Compound; Space group; System; Method; Remark; Result
rhodochrosite (MnCO₃); -; -1% biaxial strain in the (10-10) plane; r²SCAN; -; conduction-band effective mass 1.33 m_e
cesium rubidium bromide Cs₅RbBr₆; P3̄m1; -; PBEsol; -; "G_H 5.82 GPa; polycrystalline Young's modulus (Hill) 15.16 GPa; elastic stiffness constant C11 20.12 GPa; elastic stiffness constant C12 7.29 GPa; elastic stiffness constant C13 10.66 GPa"
ordered Cd₀.₅Zn₀.₅S; P3m1; +3% biaxial strain in the (0001) plane, other dimensions held; PBEsol; -; conduction-band effective mass 0.13 m_e
RuNi intermetallic; P4/mmm; on the lattice of RuIr; SevenNet-l3i5 (machine-learned potential); -; lowest zone-center optical phonon frequency (negative if imaginary) 56.06 cm⁻¹
ordered LiGaSe₁.₅Te₀.₅; R3m; -; PBE+D3(BJ); -; average volume per atom 22.4 Å³ per atom
In3GaTe2Se2; P3m1; -; PBE+D3(BJ); -; lowest zone-center optical phonon frequency (negative if imaginary) 18.63 cm⁻¹
orthorhombic YVO₃; -; started as P21/c; PBE; doubtful: it includes the strain energy of another functional's geometry; ΔE_f -3.03 eV/atom
SnSSe; -; ultrathin sheet; PBE+D3(BJ); -; ionization energy 6.12 eV
Sc2GaAlO6; R3; -; PBE; doubtful; hole effective mass m_h* harmonically averaged over directions 1.109 m_e
bcc La; -; -; PBEsol; -; "DOS within ~0.2 eV of E_F 2.762 states/eV per atom; mean Fermi speed 3.175 10⁵ m/s; E − E_hcp 104.9 meV atom⁻¹"
Hf₆BSnSi; P6̄; -; PET-OMat-S (machine-learned potential); -; ΔE_f -0.46 eV/atom
thallium copper oxide TlCuO; Pmmm; -; revTPSS; doubtful: it includes the strain energy of another functional's geometry; ΔE_f -0.27 eV/atom